Computed values

r2SCAN meta-GGA predicts that tetragonal AgZn2BO4 (I-42m, no. 121) (remark: signs depend on the cell's orientation) has an electrooptic constant r63 of -2.22 pm/V and an electrooptic constant r41 of -2.05 pm/V.